crystal & space group & case & functional & remark & surface energy [J/m2] \\
\hline
(310)-oriented CoNb$_4$Si surface & P4/mcc, No. 124 & non-spin-polarized & DFT-r2SCAN & - & 2.80 \\
(121)-oriented GaPd$_4$Si surface & Pmc2$_1$, No. 26 & - & DFT-r2SCAN & - & 1.52 \\
(321)-oriented RhTa$_3$ surface & Pm$\bar{3}$n, No. 223 & - & DFT-r2SCAN & - & 3.02 \\
K5CuSb2 & R-3m & (10-14) surface & DFT-r2SCAN & perhaps lowered by a distortion & 0.34 \\
AcTiO3 & Pm-3m & (110) surface & r²SCAN+rVV10 & - & 1.45 \\
(210)-oriented Ir$_3$ScB surface & Pm$\bar{3}$m, No. 221 & - & r²SCAN+rVV10 & - & 2.73 \\
Zr4GaN2 & P63/mmc & (10-13) surface & DFT-r2SCAN & - & 1.85 \\
(110)-oriented Fe$_2$Nb$_4$N surface & Fd$\bar{3}$m, No. 227 & - & DFT-r2SCAN & - & 2.70 \\
Sr3Rh2Sb2 & Pbcm & (010) surface & r²SCAN+rVV10 & - & 0.97 \\
(11$\bar{2}$6)-oriented Fe$_9$Nb$_2$Er surface & R$\bar{3}$m, No. 166 & - & DFT-r2SCAN & - & 2.35 \\
(100)-oriented PtMgSi surface & Pnma, No. 62 & - & DFT-r2SCAN & - & 1.10 \\
(120)-oriented FeNbGe surface & P$\bar{6}$2m, No. 189 & - & DFT-r2SCAN & - & 2.14 \\
Hf2N & P42/mnm & (110) surface & DFT-PBEsol & - & 2.45 \\
(130)-oriented In$_{11}$Cu$_9$Se$_{20}$ surface & I$\bar{4}$, No. 82 & - & DFT-r2SCAN & - & 0.33 \\
(10$\bar{1}$4)-oriented Ta$_{15}$PdAg$_{16}$O$_{48}$ surface & R$\bar{3}$, No. 148 & - & DFT-r2SCAN & - & 1.20 \\
(110)-oriented Pd$_7$Ge surface & Fm$\bar{3}$m, No. 225 & - & RPBE & - & 1.18 \\